Calculated properties

PBEsol gives the band of the twist of SiH2 bonded to two Si (one mode per cell) at the reacting site before the step Cl* + H* → HCl(g) (with both atoms from the first of two neighbouring top atoms that aren't dimerised (SiH-Cl and SiH-H); each site atom also has an outer H) on H/Si(001)-(2×1) (fully covered apart from the reacting sites) (2.4 nm² supercell) (remark: not checked against measurements) an infrared intensity per cell for polarization perpendicular to the surface of 0.0 km/mol.

PBEsol gives the band of the symmetric C-H stretch of CH2 bonded to two C (mixed with the symmetric C-H stretch of CH3 bonded to C; one mode per cell) at the reacting site after the step O-H* + Si(nPr)Cl3 → O-Si(nPr)Cl2* + HCl on α-cristobalite SiO$_{2}$(101) surface with 4.9 single silanol groups per nm² (1.6 nm² supercell) (remark: not checked against measurements; the product may have lower forms) an infrared intensity per cell for polarization perpendicular to the surface of 9.9 km/mol.